Calculated properties

According to GGA-PBEsol, TlMnVCl₆ [P312, trigonal] has a transverse sound velocity vt of the polycrystalline aggregate of 1.589 km/s and a θD from the mean sound velocity of 177.6 K.

According to GGA-PBEsol, yttrium disulfide (YS₂) [C2/m, monoclinic] has a transverse sound velocity vt of the polycrystalline aggregate of 2.816 km/s and a θD from the mean sound velocity of 334.6 K.

According to rVV10, HfScMn₄Al₈ [P4/mmm, tetragonal] has a transverse sound velocity vt of the polycrystalline aggregate of 3.825 km/s and a θD from the mean sound velocity of 510.5 K.

At the GGA-PBEsol level, BeZnS₂ [Pmc2₁, orthorhombic] shows a transverse sound velocity vt of the polycrystalline aggregate of 3.652 km/s and a θD from the mean sound velocity of 475.0 K.

According to PET-MAD-S 1.6+D3(BJ) (machine-learned potential), ordered K₀.₅Na₀.₅CuS [Imm2, orthorhombic] has a transverse sound velocity vt of the polycrystalline aggregate of 2.849 km/s and a θD from the mean sound velocity of 351.1 K.

At the PET-OMat-S (machine-learned potential) level, ordered Hf₀.₅Ti₁.₅IrAl₈ [I4mm, tetragonal] shows a transverse sound velocity vt of the polycrystalline aggregate of 3.361 km/s and a θD from the mean sound velocity of 437.7 K.

At the PET-OMat-S (machine-learned potential) level, Hf2TaW3Sn2 [Cm] shows a transverse sound velocity vt of the polycrystalline aggregate of 1.982 km/s and a θD from the mean sound velocity of 247.3 K.

According to PET-OMAD-S (machine-learned potential), Sc8Bi3SbS4 [Fmm2] has a transverse sound velocity vt of the polycrystalline aggregate of 2.654 km/s and a θD from the mean sound velocity of 315.3 K.

At the GGA-PBEsol level, Mg3CdHgSeTe4 [Cm] shows a transverse sound velocity vt of the polycrystalline aggregate of 1.592 km/s, a θD from the mean sound velocity of 167.3 K and a hole conductivity effective mass (directional harmonic mean) of 0.274 m0.

According to MACE-MPA-0 (machine-learned potential), Mo₃Si₄Ge₂ [C2, monoclinic] has a transverse sound velocity vt of the polycrystalline aggregate of 4.409 km/s and a θD from the mean sound velocity of 602.9 K.

According to r²SCAN, ordered BaLaSb₀.₅As₀.₅ [Cmcm, orthorhombic] has a transverse sound velocity vt of the polycrystalline aggregate of 1.726 km/s and a θD from the mean sound velocity of 173.3 K.

According to r²SCAN, ordered Zr₀.₇₅Ti₀.₂₅NiGe [P-43m, cubic] has a transverse sound velocity vt of the polycrystalline aggregate of 3.512 km/s and a θD from the mean sound velocity of 458.3 K.

According to MACE-MPA-0 (machine-learned potential), NiRh7Pd2 [C2] has a transverse sound velocity vt of the polycrystalline aggregate of 3.027 km/s and a θD from the mean sound velocity of 416.4 K.

According to PET-OMat-S (machine-learned potential), InGa₂B₂N₅ [P1, triclinic] has a transverse sound velocity vt of the polycrystalline aggregate of 4.642 km/s and a θD from the mean sound velocity of 718.2 K.

At the r²SCAN level, LaLu₅IrTe₂ [Amm2, orthorhombic] shows a transverse sound velocity vt of the polycrystalline aggregate of 1.769 km/s and a θD from the mean sound velocity of 197.5 K.

According to GGA-PBEsol, ordered Rb₀.₅Na₀.₅Mg₀.₂₅Cd₀.₇₅Bi [Fmm2, orthorhombic] has a transverse sound velocity vt of the polycrystalline aggregate of 1.175 km/s and a θD from the mean sound velocity of 121.8 K.

According to SevenNet-0 (machine-learned potential), LiCu3AgZn4 [Imm2] has a transverse sound velocity vt of the polycrystalline aggregate of 1.313 km/s and a θD from the mean sound velocity of 184.6 K.

According to PET-OMat-S (machine-learned potential), Nb₈Co₁₂GaSiGe₂ [P3m1, trigonal] has a transverse sound velocity vt of the polycrystalline aggregate of 3.282 km/s and a θD from the mean sound velocity of 461.2 K.

According to PET-OMat-S (machine-learned potential), Ti₂Co₃NiSiGe₃ [P1, triclinic] has a transverse sound velocity vt of the polycrystalline aggregate of 2.736 km/s and a θD from the mean sound velocity of 382.0 K.

According to PET-OMat-S (machine-learned potential), PdPtNi₃GeSi₃ [Pm, monoclinic] has a transverse sound velocity vt of the polycrystalline aggregate of 1.987 km/s and a θD from the mean sound velocity of 282.7 K.

According to PET-OMAD-S (machine-learned potential), Ta₃Mo₃C₄N₂ [P2, monoclinic] has a transverse sound velocity vt of the polycrystalline aggregate of 4.125 km/s and a θD from the mean sound velocity of 621.5 K.

At the SevenNet-0 (machine-learned potential) level, HfTi₃Mn₃Ir [Pmmm, orthorhombic] shows a transverse sound velocity vt of the polycrystalline aggregate of 2.289 km/s and a θD from the mean sound velocity of 317.0 K.

At the EAM (force field) level, Ta₅WAu₂ [P-4m2, tetragonal] shows a transverse sound velocity vt of the polycrystalline aggregate of 1.908 km/s and a θD from the mean sound velocity of 241.8 K.

At the r²SCAN level, ordered Hf₂.₅Zr₀.₅ZnO [Amm2, orthorhombic] shows a transverse sound velocity vt of the polycrystalline aggregate of 2.775 km/s and a θD from the mean sound velocity of 362.3 K.